First-principles data

[LDA] RbKAuAs (Ama2, no. 40), gold-site cadmium, 1 in 8 (remark: doubtful): net magnetic moment of the simulation cell (spin only) = 0.006 μB, highest spin magnetic moment among all atomic sites = 0.000 μB
[PBEsol+SOC] TiAu2Al (P4/mmm, no. 123): density of electronic states g(E) within roughly 0.2 eV on either side of the Fermi level = 0.617 states/eV per atom, highest spin magnetic moment among all atomic sites = 0.659 μB, maximum on-site orbital magnetic moment (absolute value) = 0.013 μB
[PET-MAD-S 1.6 (machine-learned potential)] Mg4Au3As (R-3m): formation energy per atom = -0.54 eV atom⁻¹
[HSE12s] Mg5Ag6Pb (C2/m, no. 12): calculated band gap = 0.00 eV